| Compound | Method | Refractive index n_⊥ for polarisation normal to c | Refractive index for light polarized along the c axis |
|---|---|---|---|
| stannite-type CuZn₂InSe₄ | DFT-r2SCAN | 2.866 | 2.817 |